| compound | system | functional | remark | result |
|---|---|---|---|---|
| amorphous HfO2 with 6.7 OH per nm² | reaction C4H7O2* + H2O → nPrCOOH + OH* at a full inhibitor layer of butanoic acid (bound by nPrCOOH + OH* → C4H7O2* + H2O; 5.0 per nm²), 1.19 nm² cell, gas at 10 Pa | transition-state theory on r²SCAN+rVV10 | this method missed its lab check on layers' densities and losses; one patch of a glass that a learned potential made; the products lie above the transition state; the saddle covers only an earlier part of the step; the saddle may be that of another motion; the top comes before the co-reactant splits; with estimated vibrations | base-10 logarithm of the Arrhenius A factor for reaction from the adsorbed precursor state in s⁻¹ at 250 °C 15.4; log10 of the reaction probability per surface collision at 250 °C -9.6 |
| W(110) + (2×1)-O(3-fold hollow) at θ = 1/2 | reaction RuCp2 → C10H9Ru* + H* (by C-H scission, with the H going to the surface's O; RuCp2 = bis(cyclopentadienyl)ruthenium), in-plane cell area 1.13 nm², pressure of the gas 10 Pa | transition-state theory on r²SCAN+rVV10 | this method missed its lab check on sticking probabilities; with estimated vibrations | base-10 logarithm of the Arrhenius A factor for reaction from the adsorbed precursor state in s⁻¹ at 250 °C 12.1; log10[k(250 °C)/s⁻¹] for the adsorbed precursor state reacting 7.5 |
| amorphous MoO₃ with 4.1 OH/nm² (model of the native oxide on Mo) | reaction O-H* + Ru(cymene)(chd) → O-Ru(cymene)(chd·H)* (Ru(cymene)(chd) = (1,3-cyclohexadiene)(p-cymene)ruthenium), in-plane cell area 1.46 nm², pressure of the gas 10 Pa | transition-state theory on r²SCAN+rVV10 | this method missed its lab check on sticking probabilities; a lower path may exist; an upper limit; from a constrained structure, not a true saddle; one patch of a glass that a learned potential made; with estimated vibrations | base-10 logarithm of the Arrhenius A factor for reaction from the adsorbed precursor state in s⁻¹ at 250 °C 12.6; log10[k(250 °C)/s⁻¹] for the adsorbed precursor state reacting -0.7 |
| Cu (111), bare | reaction [C6H4N3]* + Ru(tmm)(CO)3 → [C6H4N3]Ru(tmm)(CO)2* + CO (Ru(tmm)(CO)3 = tricarbonyl(trimethylenemethane)ruthenium) at a full inhibitor layer of benzotriazole (bound by benzotriazole → C6H4N3* + ½ H2; 4.7 per nm²), in-plane cell area 1.48 nm², pressure of the gas 10 Pa | transition-state theory on r²SCAN+rVV10 | not checked against measurements; from a constrained structure, not a true saddle; with estimated vibrations | base-10 logarithm of the Arrhenius A factor for reaction from the adsorbed precursor state in s⁻¹ at 250 °C 12.6; log10[k(250 °C)/s⁻¹] for the adsorbed precursor state reacting -29.5 |
| wurtzite CoO(0001) with 5.7 bridging OH per nm² (a model of cobalt's native oxide) | reaction O-[C3H9Si]* + Ru(EtCp)2 → O-Ru(EtCp)* + [C3H9Si]EtCp (Ru(EtCp)2 = bis(ethylcyclopentadienyl)ruthenium) at a full inhibitor layer of (dimethylamino)trimethylsilane (bound by SiMe3(NMe2) + H* → SiC3H9* + C2H7N; 2.8 per nm²), 1.40 nm² cell, gas at 10 Pa | transition-state theory on r²SCAN+rVV10 | not checked against measurements; from a constrained structure, not a true saddle; with estimated vibrations | base-10 logarithm of the Arrhenius A factor for reaction from the adsorbed precursor state in s⁻¹ at 250 °C 13.3; log10[k(250 °C)/s⁻¹] for the adsorbed precursor state reacting -46.6 |
| hydroxylated monoclinic ZrO2(-111), with 4.5 bridging OH per nm² | reaction O-H* + HfCl4 → O-HfCl3* + HCl at a full inhibitor layer of (dimethylamino)trimethylsilane (bound by SiMe3(NMe2) + H* → SiC3H9* + C2H7N; 3.0 per nm²), 1.33 nm² cell, gas at 10 Pa | transition-state theory on r²SCAN+rVV10 | not checked against measurements; from a constrained structure, not a true saddle; the top may be a constrained point on the way into the layer; with estimated vibrations | base-10 logarithm of the Arrhenius A factor for reaction from the adsorbed precursor state in s⁻¹ at 250 °C 10.2; log10[k(250 °C)/s⁻¹] for the adsorbed precursor state reacting -3.7 |
| hydroxylated w-ZnO(0001) with 5.6 bridging OH nm⁻² | reaction Hf(NEtMe)4 → Hf(NEtMe)3* + NEtMe* (with further changes of bonds; Hf(NEtMe)4 = tetrakis(ethylmethylamido)hafnium), in-plane cell area 1.08 nm², pressure of the gas 10 Pa | transition-state theory on r²SCAN+rVV10 | this method missed its lab check on sticking probabilities; crowded by its periodic images; includes a rearrangement of the surface; the polar slab has an unscreened field | base-10 logarithm of the Arrhenius A factor for reaction from the adsorbed precursor state in s⁻¹ at 250 °C 13.1; log10[k(250 °C)/s⁻¹] for the adsorbed precursor state reacting 7.0 |
| clean TiN(100) | reaction [C6H5N]H* + LaCp3 → [C6H5N]La(C5H5)2* + CpH (LaCp3 = tris(cyclopentadienyl)lanthanum) at a full inhibitor layer of aniline (bound by aniline → C6H6N* + ½ H2; 4.5 per nm²), less one molecule per cell,, in-plane cell area 1.78 nm², pressure of the gas 10 Pa | transition-state theory on r²SCAN+rVV10 | not checked against measurements; from a constrained structure, not a true saddle; with estimated vibrations | base-10 logarithm of the Arrhenius A factor for reaction from the adsorbed precursor state in s⁻¹ at 250 °C 12.7; log10[k(250 °C)/s⁻¹] for the adsorbed precursor state reacting -14.5 |
| amorphous SiO₂ with 4.1×10¹⁴ OH/cm² | reaction O-[C10H23Si]* + Hf(NMe2)4 → O-Hf(NMe2)3* + [C10H23Si]NMe2 (Hf(NMe2)4 = tetrakis(dimethylamido)hafnium) at a full inhibitor layer of (dimethylamino)dimethyl(octyl)silane (bound by SiMe2(nOct)(NMe2) + H* → SiC10H23* + C2H7N; 2.8 per nm²), in-plane cell area 1.45 nm², pressure of the gas 10 Pa | transition-state theory on r²SCAN+rVV10 | not checked against measurements; one patch of a glass that a learned potential made; the slab has a lower form; with estimated vibrations | base-10 logarithm of the Arrhenius A factor for reaction from the adsorbed precursor state in s⁻¹ at 250 °C 9.9; log10[k(250 °C)/s⁻¹] for the adsorbed precursor state reacting -17.8 |
| Co (0001), bare | reaction MoCl5 → MoCl4* + Cl* at a full inhibitor layer of butanethiol (bound by BuSH → C4H9S* + ½ H2; 6.1 per nm²), in-plane cell area 1.47 nm², pressure of the gas 10 Pa | transition-state theory on r²SCAN+rVV10 | not checked against measurements; a surface atom is drawn up, over an unknown barrier; from a constrained structure, not a true saddle; the adsorbed precursor is ionized, so this holds only at about one per cell; with estimated vibrations | base-10 logarithm of the Arrhenius A factor for reaction from the adsorbed precursor state in s⁻¹ at 400 °C 12.1; log10[k(400 °C)/s⁻¹] for the adsorbed precursor state reacting -7.2 |
| Ru (0001), bare | reaction Ru(tmm)(CO)3 → Ru(tmm)(CO)2* + CO* (Ru(tmm)(CO)3 = tricarbonyl(trimethylenemethane)ruthenium) at a full inhibitor layer of 1,3-diisopropylimidazol-2-ylidene (bound by IiPr → C9H15N2* + ½ H2; 1.9 per nm²), less one molecule per cell,, in-plane cell area 1.57 nm², pressure of the gas 10 Pa | transition-state theory on r²SCAN+rVV10 | not checked against measurements; a higher saddle may lie on the way; with estimated vibrations | base-10 logarithm of the Arrhenius A factor for reaction from the adsorbed precursor state in s⁻¹ at 250 °C 13.1; log10[k(250 °C)/s⁻¹] for the adsorbed precursor state reacting 12.1 |
| Si0.5Ge0.5(100)-(2×1), with one H on each dimer atom | reaction MoCl5 → MoCl4* + Cl* (opening one of the surface's Si-Ge bonds), 1.22 nm² cell, gas at 10 Pa | transition-state theory on r²SCAN+rVV10 | this method missed its lab check on sticking probabilities; a higher saddle may lie on the way; its electronic state is in doubt; one random arrangement of the alloy; other bonds change too; with estimated vibrations | base-10 logarithm of the Arrhenius A factor for reaction from the adsorbed precursor state in s⁻¹ at 250 °C 12.6; log10[k(250 °C)/s⁻¹] for the adsorbed precursor state reacting 4.1 |
| NH₂/NH-terminated amorphous Si₃N₄ (4.3 NH₂/nm², 4.3 NH/nm²) | reaction N-H* + Hf(NMe2)4 → N-Hf(NMe2)3* + HNMe2 (Hf(NMe2)4 = tetrakis(dimethylamido)hafnium) at a full inhibitor layer of 1,2-ethanedithiol (bound by ethanedithiol + NH2* → C2H5S2* + NH3; 3.4 per nm²), in-plane cell area 1.16 nm², pressure of the gas 10 Pa | transition-state theory on r²SCAN+rVV10 | not checked against measurements; an unconfirmed saddle; its edge-sharing tetrahedra may be unusually reactive; one patch of a glass that a learned potential made; the reference layer relaxed to a lower form; the slab has a lower form; with estimated vibrations | base-10 logarithm of the Arrhenius A factor for reaction from the adsorbed precursor state in s⁻¹ at 250 °C 9.4; log10[k(250 °C)/s⁻¹] for the adsorbed precursor state reacting -11.0 |
| Mo(110), with half a layer of O in threefold hollows (2×1) | reaction Hf(NMe2)4 → HfC6H18N3* + C2H6N* (Hf(NMe2)4 = tetrakis(dimethylamido)hafnium) at a full inhibitor layer of aniline (bound by aniline → C6H6N* + ½ H2; 3.9 per nm²), 1.82 nm² cell, gas at 10 Pa | transition-state theory on r²SCAN+rVV10 | not checked against measurements; from a constrained structure, not a true saddle; the inhibitors move aside, over an unknown barrier; with estimated vibrations | base-10 logarithm of the Arrhenius A factor for reaction from the adsorbed precursor state in s⁻¹ at 250 °C 7.8; log10[k(250 °C)/s⁻¹] for the adsorbed precursor state reacting -33.0 |
| NH₂/H-terminated Si(100)-(2×1) (one of each per dimer, all NH₂ on the same side of the dimer row) | reaction [C4H9S]* + MoCl5 → Cl* + [C4H9S]MoCl4 at a full inhibitor layer of butanethiol (bound by BuSH + NH2* → C4H9S* + NH3; 3.4 per nm²), less one molecule per cell,, in-plane cell area 1.18 nm², pressure of the gas 10 Pa | transition-state theory on r²SCAN+rVV10 | not checked against measurements; an unconfirmed saddle; with estimated vibrations | base-10 logarithm of the Arrhenius A factor for reaction from the adsorbed precursor state in s⁻¹ at 400 °C 13.2; log10[k(400 °C)/s⁻¹] for the adsorbed precursor state reacting 4.7 |
| amorphous Al₂O₃ with 7.2×10¹⁴ OH/cm² | reaction MoCl5 → MoCl4* + Cl* at a full inhibitor layer of benzoic acid (bound by PhCOOH + OH* → C7H5O2* + H2O; 4.5 per nm²), in-plane cell area 1.11 nm², pressure of the gas 10 Pa | transition-state theory on r²SCAN+rVV10 | not checked against measurements; from a constrained structure, not a true saddle; one patch of a glass that a learned potential made; the slab has a lower form; with estimated vibrations | base-10 logarithm of the Arrhenius A factor for reaction from the adsorbed precursor state in s⁻¹ at 400 °C 10.3; log10[k(400 °C)/s⁻¹] for the adsorbed precursor state reacting -24.0 |